| Formula | Symmetry | Theory | Calculated direct gap E_g,dir [eV] |
|---|---|---|---|
| NaLiO | P63/mmc | GW (G0W0@LDA) | 5.251 |